Calculations on the Si–vacancy complex (SiAs–VAs) in GaAs (charge +1, spin 1/2, about Cs symmetry, nucleus: As with 4 Ga at 2.45 to 2.48 Å, 2.45 Å from the atom with the most spin) with r2SCAN on HSE06 geometries (remark: this charge is never the stable one) yield a quadrupole coupling constant e²qQ/h of ⁷⁵As of 24.1 MHz and a ∫(ρ↑ − ρ↓) dV over the atom's Voronoi cell of 0.039 electrons.